Calculated properties

crystal, symmetry, case, method, remark, result
indium phosphide, -, "Mg_i center, lowest-energy structure on the migration pathway", hybrid DFT (HSE06), the same calculation in r2SCAN missed its lab check, "relaxation volume (charge +2, Fermi level at the valence band top) 19.0 Å³; relaxation volume (charge +2, Fermi level at the conduction band bottom) 47.4 Å³"
a-SiO2 slab with 4.1 surface OH per nm², -, "reaction [C2H3O2]* + Ru(EtCp)(NC4H4) → EtCp* + [C2H3O2]Ru(NC4H4) (Ru(EtCp)(NC4H4) = (ethylcyclopentadienyl)(pyrrolyl)ruthenium) at a full inhibitor layer of acetic acid (bound by AcOH + OH* → C2H3O2* + H2O; 3.4 per nm²), A = 1.45 nm², P = 10 Pa", transition-state theory on ωB97M-V//r2SCAN+rVV10, "not checked against measurements; a higher saddle may lie on the way; from a constrained structure, not a true saddle; one patch of a glass that a learned potential made; the slab has a lower form; with estimated vibrations", log10 of the rate constant of the reaction from the adsorbed state in s⁻¹ (250 °C) -15.7
rutile GeO2, P42/mnm, "vacancy of Ge, charge -3, spin 1/2, about C1 symmetry, nucleus: Ge with 6 O at 1.74 to 1.97 Å, 1.91 Å from the atom with the most spin", DD-PBE0 on HSE06 geometries, -, quadrupole coupling eQVzz/h of ⁷³Ge 36.5 MHz; net spin on the atom (in its Voronoi cell) -0.008 electrons
Si dangling bond backed by three C near the nitrided SiO2/4H-SiC interface on the polar faces, -, "0.7 Å into the 4H-SiC from interface 1, the Si face, (0001), of 4H-SiC against nitrided SiO2, total charge 0, reaction: Si• + H2 → Si-H + H", r2SCAN+rVV10, one path at one site in one model; the same calculation in HSE06 missed its lab check, energy of the initial state relative to the neutral dangling bond alone and H2 in the gas 0.05 eV; reaction energy from separated reactants to separated products 0.75 eV